Calculated properties

PW6B95-D3(BJ)//ωB97X-D3(BJ) gives the gas-phase reaction HCl + Si(OH)(OSiH3)3 → H2O + SiCl(OSiH3)3 (second reactant: a molecular model of a lone silanol; surface modeled: silica) (remark: not checked against measurements) an activation enthalpy at 298 K (from separated reactants, singlet path) of 74.5 kJ/mol.

PW6B95-D3(BJ)//ωB97X-D3(BJ) predicts that the gas-phase reaction Ti(N(CH3)2)4 + cyclo[NHSiH2NHSiH2] → Ti(cyclo[NSiH2NHSiH2])(N(CH3)2)3 + HN(CH3)2 (second reactant: a molecular model of a silazane ring of two Si; surface modeled: silicon nitride) (remark: not checked against measurements; a structure keeps a stray imaginary mode) has an activation enthalpy at 298 K (from separated reactants, singlet path) of 29.0 kJ/mol.

r2SCAN-D4//ωB97X-D3(BJ) gives the gas-phase reaction Si(CH3)2(N(CH3)2)2 + Si(OH)(OSiH3)3 → Si(CH3)2(N(CH3)2)(OSi(OSiH3)3) + HN(CH3)2 (second reactant: a molecular model of a lone silanol; surface modeled: silica) (remark: not checked against measurements; part of the path wasn't followed, so the barrier may be higher) an activation enthalpy at 298 K (from separated reactants, singlet path) of 17.3 kJ/mol.

ωB97M-V//ωB97X-D3(BJ) gives the gas-phase oxidative addition RhCp(CO) + H2O → RhHCp(OH)(CO) (remark: this method missed its lab check on activation energies) an activation enthalpy at 298 K (from separated reactants, singlet path) of 19.4 kJ/mol.

ωB97M-V//PBE0-D3(BJ) predicts that the gas-phase reaction Ge(NEt2)2 → Ge(NHEt)(NEt2) + C2H4 (remark: not checked against measurements) has an activation enthalpy at 298 K (one step) of 266.0 kJ/mol, a Gibbs energy of activation at 298 K and 1 bar (one step) of 266 kJ/mol, a Gibbs energy of activation at 500 K and 1 bar (one step) of 266 kJ/mol and a Gibbs energy of activation at 700 K and 1 bar (one step) of 266 kJ/mol.

CCSD(T)//ωB97X-D3(BJ) gives the reaction CoCl2(g) + SiH4(g) → Co(SiH3)Cl(g) + HCl(g) (remark: not checked against measurements; the saddle lies below the separated products; its basis overbinds saddles with such heavy atoms, so the barrier is probably too low) an activation enthalpy at 298 K (from separated reactants, quartet path) of 136.3 kJ/mol.

CCSD(T)//ωB97M-V predicts that the gas-phase reaction Si2H6 → SiH2 + SiH4 (remark: the same calculation in ωB97M-V missed its lab check; the saddle lies below the separated products) has an activation enthalpy at 298 K (one step) of 181.6 kJ/mol.

ωB97M(2)//PBE0-D3(BJ) gives the gas-phase reaction AlH2(NEtMe) → AlH + HNEtMe (remark: not checked against measurements; the program warned about an electronic state) an activation enthalpy at 298 K (one step) of 285.9 kJ/mol.

ωB97M-V//PBE0-D3(BJ) predicts that the gas-phase reaction PH2(iBu) → PH3 + Me2C=CH2 (remark: not checked against measurements) has an activation enthalpy at 298 K (one step) of 295.0 kJ/mol, a Gibbs energy of activation at 298 K and 1 bar (one step) of 294 kJ/mol, a Gibbs energy of activation at 500 K and 1 bar (one step) of 294 kJ/mol and a Gibbs energy of activation at 700 K and 1 bar (one step) of 292 kJ/mol.

r2SCAN-D4//ωB97X-D3(BJ) predicts that the gas-phase abstraction Rh(Me-amd)(CO)2 + H → Rh(CH3NC(CH3)NCH2)(CO)2 + H2 (Me-amd: N,N'-dimethylacetamidinate) (remark: the same calculation in ωB97M-V missed its lab check on activation energies) has an activation enthalpy at 298 K (from separated reactants, doublet path) of -19.2 kJ/mol.

CCSD(T)//ωB97X-D3(BJ) gives the ligand redistribution ScCl3(g) + SiH2I2(g) → ScCl2I(g) + SiH2ClI(g) (remark: not checked against measurements; its basis overbinds saddles with such heavy atoms, so the barrier is probably too low) an activation enthalpy at 298 K (from separated reactants, singlet path) of 7.5 kJ/mol.

CCSD(T)//ωB97X-D3(BJ) predicts that MoO2F2 + SiH4 → Mo(SiH3O)(OH)F2 (addition, gas phase) (remark: not checked against measurements; its basis overbinds saddles with such heavy atoms, so the barrier is probably too low) has an activation enthalpy at 298 K (from separated reactants, singlet path) of 160.6 kJ/mol.

r2SCAN-D4//PBE0-D3(BJ) gives the gas-phase reaction TiCp2(OiPr)2 → TiCp2(OH)(OiPr) + propene (remark: not checked against measurements) an activation enthalpy at 298 K (one step) of 242.0 kJ/mol.

ωB97M(2)//PBE0-D3(BJ) predicts that the gas-phase reaction Se(tBu)2 → SeH(tBu) + Me2C=CH2 (remark: not checked against measurements) has an activation enthalpy at 298 K (one step) of 229.2 kJ/mol.

r2SCAN-D4//ωB97M-V gives the gas-phase reaction Zr(OMe)3(OEt) → ZrH(OMe)3 + MeCHO (remark: not checked against measurements; the saddle lies below the separated products) an activation enthalpy at 298 K (one step) of 194.2 kJ/mol.

CCSD(T)//PBE0-D3(BJ) gives the gas-phase reaction Sn(NMe2)2 → SnH(NMe2) + MeN=CH2 (remark: not checked against measurements) an activation enthalpy at 298 K (one step) of 141.9 kJ/mol.

r2SCAN-D4//ωB97M-V predicts that the gas-phase reaction Mo(NMe2)6 → MoH(NMe2)5 + MeN=CH2 (remark: not checked against measurements) has an activation enthalpy at 298 K (one step) of 232.7 kJ/mol.

ωB97M(2)//PBE0-D3(BJ) predicts that the gas-phase reaction SiMe3(NEt2) + H2O → SiMe3(OH) + HNEt2 (remark: not checked against measurements; the barrier from the reactants' complex may be much higher) has an activation enthalpy at 298 K (one step, from separated reactants) of 85.0 kJ/mol.

ωB97M(2)//PBE0-D3(BJ) gives the gas-phase reaction SeF2 + NH3 → SeF(NH2) + HF (remark: not checked against measurements; the barrier from the reactants' complex may be much higher) an activation enthalpy at 298 K (one step, from separated reactants) of 99.3 kJ/mol.

ωB97M-V//PBE0-D3(BJ) predicts that the gas-phase reaction Mo(NtBu)2(OiPr)2 → Mo(NtBu)2H(OiPr) + Me2CO (remark: not checked against measurements) has an activation enthalpy at 298 K (one step) of 139.8 kJ/mol, a Gibbs energy of activation at 298 K and 1 bar (one step) of 139 kJ/mol, a Gibbs energy of activation at 500 K and 1 bar (one step) of 138 kJ/mol and a Gibbs energy of activation at 700 K and 1 bar (one step) of 136 kJ/mol.

ωB97M(2)//PBE0-D3(BJ) predicts that the gas-phase reaction SnMe3(NEt2) → SnMe3(NHEt) + C2H4 (remark: not checked against measurements) has an activation enthalpy at 298 K (one step) of 251.9 kJ/mol.

r2SCAN-D4//ωB97X-D3(BJ) gives the gas-phase protolysis CoCp(CO)2 + CH3OH → Co(CH3O)(CO)2 + CpH (remark: the same calculation in ωB97M-V missed its lab check on activation energies; the saddle lies below the separated products) an activation enthalpy at 298 K (from separated reactants, triplet path) of 129.8 kJ/mol.

r2SCAN-D4//ωB97X-D3(BJ) predicts that the gas-phase reaction MoO2Br2 + SiH3NHSiH3 → MoO(N(SiH3)2)(OH)Br2 (second reactant: a molecular model of an imide bridge; surface modeled: silicon nitride) (remark: not checked against measurements) has an activation enthalpy at 298 K (from separated reactants, singlet path) of 85.1 kJ/mol.

CCSD(T)//ωB97X-D3(BJ) predicts that AlH(CH3)2 + N2H4 → Al(NH2NH)(CH3)2 + H2 (gas-phase protonolysis) (remark: the same calculation in ωB97M-V missed its lab check on activation energies) has an activation enthalpy at 298 K (from separated reactants, singlet path) of 3.6 kJ/mol.